Computed values

r2SCAN+rVV10 gives a C atom (in C2H6ClO3Si; bonded to 3 H and O) of the adsorbed product of the step O-SiMe2Cl* + O3 → O-SiMeCl(OOOMe)* (earlier: SiMe2Cl2 binds at O-H and loses Cl as HCl) on α-cristobalite SiO2(101) with 4.9 single silanols per nm² (coverage 0.61 per nm²) (remark: the product may have lower forms) a C-H bond distance of 1.09 Å, a C-O bond distance of 1.43 Å and a perpendicular height above the outermost heavy atom of the adsorbate-free substrate of 2.2 Å.

ωB97X-D3(BJ) gives the product complex of the gas-phase ligand exchange GaF3 + SnCl4 → GaClF2 + SnCl3F (singlet) a Sn–F separation for the bond created by the reaction of 2.06 Å and a Mayer bond order of the Sn–F bond formed in the reaction of 0.45.

PBEsol on r2SCAN geometries gives Ti migration by the vacancy mechanism in Ni2Al3 in P-3m1 (on Al's site, paired with a vacancy of Al, rich limits set by the pure elements or spontaneous vacancies, ignoring other compounds) (remark: the same calculation in r2SCAN missed its lab check; an upper bound; diffusion in real samples may be far faster) a diffusion activation energy at the equilibrium vacancy concentration under Ni-rich conditions of 2.65 eV and a diffusion activation energy at the equilibrium vacancy concentration under Al-rich conditions of 3.69 eV.

LAK on r2SCAN geometries predicts that the F-43m phase of SiGe with Se-for-Si substitution at 6.25% of the Si positions (doping level 1.5×10²¹ cm⁻³) (ordered alloy, neutral dopants in a periodic supercell, undoped r2SCAN lattice parameters, -43m site symmetry, without SOC) (remark: not checked against measurements; its carriers are neither clearly free nor bound; the conduction band edge is ill-defined) has a ΔE of the lowest split CBM level (doped minus undoped) of -0.385 eV, a spectral weight of the lowest sublevel of the split CBM of 50 %, a shift of the second-lowest split CBM level upon doping of 0.149 eV and an unfolding weight of the second CBM sublevel in order of increasing energy of 44 %.